| Crystal | Case | Theory | Remark | Result |
|---|---|---|---|---|
| Al(C$_2$H$_5$)$_2$ adsorbed on the Al-terminated Al$_3$Ta(110) surface | - | rev-vdW-DF2 | - | shortest bond from adsorbate Al to surface Ta 2.86 Å; shortest bond from adsorbate Al to surface Al 3.02 Å; Al-C bond length within the adsorbate 2.01 Å; C-C bond length within the adsorbate 1.54 Å |
| AlMe2Cl adsorbed on bare Ta(110) | coverage 0.81 per nm², intact | r2SCAN+rVV10 | at best metastable, as a reacted form is lower in r2SCAN+rVV10 | shortest bond from adsorbate Al to surface Ta 2.78 Å; shortest bond from adsorbate C to surface Ta 2.47 Å; shortest bond from adsorbate Cl to surface Ta 2.46 Å; shortest bond from adsorbate H to surface Ta 2.17 Å; largest change in Al-Cl bond length on adsorption 0.289 Å; largest change in Al-C bond length on adsorption 0.124 Å |